Calculated properties

According to r²SCAN, ScCsSe2 (R-3m, No. 166) (in the CsScS2 lattice) has an average distance from each atom to its closest neighbor of 2.852 Å and an average distance from the Se site to its 3 nearest neighbors of 2.678 Å.
According to r²SCAN, PbInIr2 (P4/mmm, No. 123) (in the Ir2InGa lattice) has an average distance from each atom to its closest neighbor of 2.702 Å and an average distance from the Pb site to its 8 nearest neighbors of 2.760 Å.
At the GGA-PBEsol level, Au2KCsF8 (Imm2, No. 44) (in the CsRbAu2F8 lattice) shows an average distance from each atom to its closest neighbor of 2.087 Å and an average distance from the K site to its 12 nearest neighbors of 3.137 Å.
According to r²SCAN, Nb3Si5As (C2, No. 5) (in the Nb3Ge5As lattice) has an average distance from each atom to its closest neighbor of 2.627 Å and an average distance from the Si site to its 10 nearest neighbors of 2.796 Å.
According to r²SCAN, ZrV3C4 (Pmm2) (on the lattice of TiV3C4) has an average distance from each atom to its closest neighbor of 1.928 Å and an average distance from the Zr site to its 4 nearest neighbors of 2.152 Å.
At the GGA-PBEsol level, Ru2Si (I4/mmm) (on the lattice of Pt2Si) shows an average distance from each atom to its closest neighbor of 2.463 Å and an average distance from the Ru site to its 10 nearest neighbors of 2.691 Å.
At the r²SCAN level, isoferroplatinum (Pt3Fe) (+3% [110] uniaxial strain, lateral dimensions fixed) (remark: not the ground state) shows an average distance from each atom to its closest neighbor of 2.750 Å, a min. Fe–1NN distance of 2.750 Å and a longest Fe bond length in the first coordination shell of 2.833 Å.
At the r²SCAN level, SnNi2La2 (Immm, No. 71) (in the La2Pd2Sn lattice) shows an average distance from each atom to its closest neighbor of 2.800 Å and an average distance from the Ni site to its 10 nearest neighbors of 3.094 Å.
According to r²SCAN, CaTe (P63/mmc) (+1.5% uniaxial strain along [1-100], other dimensions held) has an average distance from each atom to its closest neighbor of 3.219 Å, a min. Te–1NN distance of 3.219 Å and a longest Te bond length in the first coordination shell of 3.231 Å.
At the HSE level, AlSc2N3 (C2/m, No. 12) ([010]–[100] shear strain: +0.75%) shows an average distance from each atom to its closest neighbor of 2.107 Å, a min. Al–1NN distance of 2.062 Å and a longest Al bond length in the first coordination shell of 2.210 Å.
At the HSE level, TlNaTe2 (P-4m2, No. 115) (in the NaInTe2 lattice) shows an average distance from each atom to its closest neighbor of 2.891 Å and an average distance from the Tl site to its 4 nearest neighbors of 2.843 Å.
According to r²SCAN, Pt3RhHf2 (P4mm, No. 99) (in the Hf2RhAu3 lattice) has an average distance from each atom to its closest neighbor of 2.803 Å and an average distance from the Pt site to its 10 nearest neighbors of 2.884 Å.
According to GGA-PBEsol, InLuOSe2 (P4/nmm, No. 129) (in the LaInOSe2 lattice) has an average distance from each atom to its closest neighbor of 2.471 Å and an average distance from the Lu site to its 4 nearest neighbors of 2.268 Å.
According to r²SCAN, Lu3Y2GaN6 (P-6m2) (on the lattice of Sc3Y2GaN6) has an average distance from each atom to its closest neighbor of 2.158 Å and an average distance from the Lu site to its 5 nearest neighbors of 2.235 Å.
According to HSE, AlWO4 (C2/m, No. 12) ([100]–[010] shear strain: +4.5%) has an average distance from each atom to its closest neighbor of 1.887 Å, a min. Al–1NN distance of 1.875 Å and a longest Al bond length in the first coordination shell of 1.944 Å.
According to r²SCAN, MgNaBN2 (I-4m2, No. 119) (-2.25% [001] uniaxial strain, lateral dimensions fixed) has an average distance from each atom to its closest neighbor of 1.682 Å, a min. B–1NN distance of 1.336 Å and a longest B bond length in the first coordination shell of 1.336 Å.